Computed values

amorphous SiO2 with 4.1 OH per nm², reaction Mo(CO)6 → Mo(CO)5* + CO at a full inhibitor layer of CF3COOH (bound by CF3COOH + OH* → C2O2F3* + H2O; 3.4 per nm²), 1.45 nm² cell, gas at 10 Pa | transition-state theory on HSE06-D3(BJ)//r2SCAN+rVV10 (remark: not checked against measurements; an unconfirmed saddle; one patch of a glass that a learned potential made; the slab has a lower form; with estimated vibrations) | log10(net TOF / s⁻¹) at 150 °C, without competing reactions -16.1 | log10(net TOF / s⁻¹) at 250 °C, without competing reactions -13.1 | log10(net TOF / s⁻¹) at 350 °C, without competing reactions -11.0
pristine Ru(0001), reaction Ru(EtCp)(dmpd) → C14H19Ru* + H* (by C-H scission; Ru(EtCp)(dmpd) = (2,4-dimethylpentadienyl)(ethylcyclopentadienyl)ruthenium) at a full inhibitor layer of acetylacetone (enol) (bound by Hacac → C5H7O2* + ½ H2; 2.5 per nm²), 1.57 nm² surface unit cell, gas-phase pressure of 10 Pa | transition-state theory on rev-vdW-DF2//r2SCAN+rVV10 (remark: not checked against measurements; assumes that the H is carried off; the inhibitors move aside, over an unknown barrier; with estimated vibrations) | log10(net TOF / s⁻¹) at 150 °C, without competing reactions -8.8 | log10(net TOF / s⁻¹) at 250 °C, without competing reactions -7.3 | log10(net TOF / s⁻¹) at 350 °C, without competing reactions -6.3